DFT results

| crystal | space group | system | method | mean nearest-neighbour (NN) spacing [Å] | height difference between the highest and lowest nuclei in the film [Å] | minimum atomic pair distance r_min [Å] |
|---|---|---|---|---|---|---|
| ordered HgS0.8Se0.2(1 0 0) surface | No. 119 | 6.3 Å thick film | DFT-PBEsol | 2.505 | 4.703 | 2.465 |
| B20 CoSi(0 0 1) surface | No. 198 | 8.9 Å thick film | DFT-PBE | 2.308 | 7.349 | 2.287 |